Computed values

compound	space group	case	functional	remark	enthalpy relative to the fluorite structure [meV/atom]
anatase HfO2	I41/amd	at 9 GPa	WC	doubtful: it includes the strain energy of another functional's geometry	164.2